DFT results

the gas-phase dissociative ionization e⁻ + CH2CHO → HCO + CH2⁺ + 2 e⁻, parent molecule: vinoxy radical by CCSD(T)//ωB97X-D3(BJ) (remark: not checked against measurements) => minimum energy thermochemically required for the reaction at 0 K 14.53 eV
(B, Lu)-codoped w-AlN with B on 8.33% and Lu on 8.33% of cation sites, zero stress, one Al<sub>40</sub>B<sub>4</sub>Lu<sub>4</sub>N<sub>48</sub> SQS supercell, best unconstrained minimum-energy path found for switching 48 f.u. by r2SCAN+rVV10 (remark: not checked against measurements) => transition-state energy for polarization switching, relative to the initial polar state 78.8 meV per formula unit
[Cu(C<sub>5</sub>H<sub>5</sub>N)(H<sub>2</sub>O)<sub>2</sub>]⁺ cation in water, distorted T-shaped, singlet, ligand bound by 1 ring N; ligand, in any protonation state: pyridine by B3LYP-D4/C-PCM with no outer waters => bond length r(O-H) at the H bearing the most positive charge 0.971 Å, vibrational zero-point energy 364.2 kJ mol⁻¹, Cu coordination number 3
a-SiO<sub>2</sub> with 1.4 free OH/nm², reaction Si* + Htfac(g) → Si(tfac)* + H* (on O) (tfac = trifluoroacetylacetonate) at a top Si atom (originally bonded to 4 O), periodic surface cell, 1.45 nm² in area by r2SCAN+rVV10 (remark: not checked against measurements; one patch of a glass that a learned potential made; the site is in a strained three-membered ring; the surface is metastable, as it has a lower form) => reaction energy of the ligand uptake step -1.51 eV
wurtzite AlN with Ca on 8.33% of the cation sites and Hf on 8.33% of the cation sites, stress-free, one quasi-random Al40Ca4Hf4N48 cell by PBEsol (remark: the same calculation in r2SCAN+rVV10 missed its lab check) => high-frequency dielectric constant perpendicular to the c axis 5.01, optical dielectric constant along the c-axis 5.29
CHNH on the N/Ti-terminated (100) surface of TiN by rev-vdW-DF2 => shortest C–Ti bond length between adsorbate and surface 2.24 Å, shortest N–Ti bond length between adsorbate and surface 2.21 Å, C–H bond distance in the adsorbate 1.11 Å, C–N bond distance in the adsorbate 1.30 Å, N–H bond distance in the adsorbate 1.03 Å
gas-phase reaction W(OMe)5 → W(OMe)4 + OMe by PBE0-D3(BJ) (remark: not checked against measurements) => BDE_298 301.6 kJ mol⁻¹, reaction entropy ΔS<sub>r</sub> (298 K, 1 bar) 158 J/(mol K)
Be on Sn's site in free-standing monolayer 1T-SnS2 by dielectric-dependent range-separated hybrid r2SCAN (remark: the same atoms are lower as another defect; such values missed their lab check) => double donor level (2+/1+) above E<sub>v</sub> 1.27 eV, double donor level (2+/1+) below E<sub>c</sub> 2.32 eV, defect level ε(+2/+1) with respect to the vacuum level -6.76 eV, donor level (1+/0) above E<sub>v</sub> 1.43 eV, donor level (1+/0) below E<sub>c</sub> 2.16 eV, defect level ε(+1/0) with respect to the vacuum level -6.60 eV
amorphous In-Ga-Zn oxide (In:Ga:Zn = 2:1:3), O atom (bonded to 2 In and 2 Zn at 1.97 to 2.36 Å), defect-free, quenched sample 1 by r²SCAN (remark: such values missed their lab check; a learned potential made the glass) => nuclear quadrupole coupling constant C_Q of ¹⁷O 2.60 MHz, η<sub>Q</sub> 0.66
gas-phase reaction TiEtCl3 → TiEtCl2 + Cl by a collision-limit estimate on ωB97M-V//PBE0-D3(BJ) (remark: not checked against measurements) => log10 k<sub>∞</sub> (s⁻¹), upper bound, 200 °C -26.6, log10 k<sub>∞</sub> (s⁻¹), upper bound, 300 °C -19.0, log10 k<sub>∞</sub> (s⁻¹), upper bound, 400 °C -13.7
amorphous In-Zn oxide (In:Zn = 1:3), Zn atom (bonded to 4 O; 2.53 Å from the defect) at interstitial H (charge -1; as a hydroxyl; nearest metals Zn at 2.3 Å, Zn at 2.5 Å, Zn at 2.6 Å, In at 2.7 Å and Zn at 3.0 Å) by LAK on r2SCAN geometries (remark: such values missed their lab check; a learned potential made the glass; it may ionize in a larger cell; metals trap two of the electrons, and in HSE06 such forms are almost never as stable as charge +1) => ⁶⁷Zn C_Q 21.4 MHz
GaSb [F-43m], Sn substituting for Ga at the (111) coherent twin boundary, ortho-twin, in the +1 charge state by r²SCAN (remark: not checked against measurements) => dopant segregation energy at the site closest to the fault plane, taken from the side of the polar fault with the lower dopant energy, negative values meaning segregation is favored -0.033 eV
elementary step CHCHCCHCH* + * → CHCHCCH* + CH* on Mo(110) by r2SCAN+rVV10//rev-vdW-DF2 (remark: not checked against measurements) => Δ<sub>r</sub>E for separately adsorbed species -0.83 eV
Ru(O)H<sub>2</sub> → Ru(O)H + H (gas phase) by r2SCAN-D4//ωB97X-D3(BJ) (remark: not checked against measurements) => dissociation energy at 0 K 2.80 eV
RuO<sub>4</sub> adsorbed on Ru(0001) precovered with 1 ML H in fcc hollows, molecularly adsorbed at 0.99 per nm² by r2SCAN+rVV10 (remark: at best metastable, as a reacted form is lower in r2SCAN+rVV10) => shortest bond from adsorbate O to surface Ru 2.18 Å, largest adsorption-induced change in Ru-O bond length 0.095 Å
two-atom system of uncharged Ti and Ga in free space, energetically lowest electronic state obtained by scalar-relativistic r2SCAN => ε<sub>HOMO</sub>(R = 2 Å) -3.98 eV, ε<sub>HOMO</sub>(R = 2.2 Å) -3.93 eV